First-principles data

Calculations on Zn on Si's site near the interface of pseudomorphic Si0.75Ge0.25 on Si(001) (2.0 Å into Si from interface 1, 4-fold Si-coordinated site) with HSE (remark: one site in one model; shallow levels aren't counted) yield a stable charge state at the VBM of Si0.75Ge0.25 of 0.00 e and a stable charge state for the Fermi level at the Si0.75Ge0.25 conduction band minimum of -2 e.

With TASK, we obtain for As on Si's site near the interface of SiO2 on Si0.75Ge0.25(001) strained to Si (at a depth of 1.2 Å in amorphous SiO2 from interface 1, 4-fold coordinated by O) (remark: one site in one model; shallow levels aren't counted; includes a wider rearrangement of the stack; the defect moves or rebonds away from this site) a stable charge state at the VBM of Si0.75Ge0.25 of 1 e and a stable charge state for the Fermi level at the Si0.75Ge0.25 conduction band minimum of -1 e.